Simulation summary

a shorted capacitor of polar (Pca21) Hf0.5Zr0.5O2 (001) between Ta-ended TaN(111) electrodes, 8 cation planes thick, ordered alloy, rock-salt TaN strained to fit the film, abrupt single-domain model, polarization counted from cubic fluorite, with 1/2 F added for each outermost cation at its top interface, polarized away from the top interface by RPBE on r2SCAN+rVV10 geometries (remark: not checked against measurements; an electrode reconstructed; an electrode reconstructed in the reference capacitor) → top-contact Schottky barrier for electrons minus that of the stoichiometric contact 0.30 eV